According to r2SCAN meta-GGA, Au1 Ni1 [No. 129] (at 6 GPa) has a unit cell dimension a of 2.841 Å, a c-axis length of 6.750 Å, a calculated density of 15.59 g/cm³, an average nearest-neighbour interatomic distance of 2.497 Å, a minimum first-shell distance around Ni of 2.364 Å and a maximum first-shell bond length around nickel of 2.945 Å.